{"formula": "cubic BAs", "sg": "F-43m", "case": "P on B's site, charge +1, 1 unpaired electron", "xc": "DFT-HSE06", "remark": "rough, as its electronic state depends on the k-points", "nearest-neighbor P–As distance [Å]": 2.31, "k_stretch(P–As) for the nearest As [eV/Å²]": 10.0, "distance from P to each of its 2nd to 4th closest As neighbours [Å]": 2.31, "P–As stretching force constant for the 2nd to 4th nearest As atoms [eV/Å²]": 6.6}
{"formula": "zinc-blende GaAs", "sg": "F-43m", "case": "P on Ga's site, neutral", "xc": "DFT-HSE06", "remark": "from a small supercell, whose images affect the defect strongly", "separation between the phosphorus atom and each of its 4 nearest arsenic atoms [Å]": 2.50}